Computed values

Crystal	System	Method	Remark	Result
bare (0001)-oriented titanium surface	ordered monolayer of the thiol C10H5F17S (R-SH → RS* + ½ H2, R = 1H,1H,2H,2H-perfluorodecyl), 3.37 molecules per nm², 1 per cell	rev-vdW-DF2	this kind of calculation missed its lab check; r2SCAN+rVV10's magnetism here may be an artefact; such changes were mostly too negative; without spin, though the layer may be magnetic	work function shift relative to the uncoated surface -1.46 eV
clean (110) facet of NiAl	ordered monolayer of the carboxylic acid C13H26O2 (R-COOH → RCOO* + ½ H2, R = dodecyl), 4.33 molecules per nm², 1 per cell	optB88-vdW on rev-vdW-DF2 geometries	this kind of calculation missed its lab check; such changes were mostly too negative; noisy by about 0.05 eV	work function shift relative to the uncoated surface -1.79 eV
bare Ag(111)	ordered monolayer of the thiol C11H24OS (R-SH → RS* + ½ H2, R = 11-hydroxyundecyl), 5.56 molecules per nm², 2 per cell	rev-vdW-DF2	this kind of calculation missed its lab check; without the metal adatoms that real thiolates bind; such changes were mostly too negative	work function shift relative to the uncoated surface 0.40 eV
bare (111)-oriented iridium surface	ordered monolayer of the carboxylic acid C7H6O2 (R-COOH → RCOO* + ½ H2, R = phenyl), 3.93 molecules per nm², 2 per cell	BEEF-vdW on rev-vdW-DF2 geometries	this kind of calculation missed its lab check; such changes were mostly too negative	work function shift relative to the uncoated surface -1.97 eV
clean (10-10) facet of AlN	ordered monolayer of the amine C4H11N (R-NH2 → RNH2*, R = butyl), 4.32 molecules per nm², 2 per cell	BEEF-vdW on rev-vdW-DF2 geometries	this kind of calculation missed its lab check; such changes were mostly too negative; protons moved, so the layer isn't quite the equation's product	coating-induced work function change Δφ from the vacuum level shift under flat-band conditions -0.22 eV
bare rutile TiO2(110)	ordered monolayer of the phosphonic acid C12H24F3O3P (R-PO(OH)2 → RPO3H* + H*, R = 12,12,12-trifluorododecyl, H* on a surface anion), 3.49 molecules per nm², 2 per cell	rev-vdW-DF2	this kind of calculation missed its lab check; sensitive to the slab's thickness; such changes were mostly too negative; protons moved, so the layer isn't quite the equation's product	coating-induced work function change Δφ from the vacuum level shift under flat-band conditions -0.52 eV
clean (100) facet of TiC	ordered monolayer of the thiol C4H10S (R-SH → RS* + ½ H2, R = butyl), 5.36 molecules per nm², 1 per cell	r2SCAN+rVV10 on rev-vdW-DF2 geometries	this kind of calculation missed its lab check; such changes were mostly too negative	work function shift relative to the uncoated surface -2.22 eV
clean (10-10) facet of GaN	ordered monolayer of the phosphonic acid C8H19O3P (R-PO(OH)2 → RPO3H* + H*, R = octyl, H* on a surface anion), 2.43 molecules per nm², 2 per cell	rev-vdW-DF2	this kind of calculation missed its lab check; such changes were mostly too negative; protons moved, so the layer isn't quite the equation's product	coating-induced work function change Δφ from the vacuum level shift under flat-band conditions 0.72 eV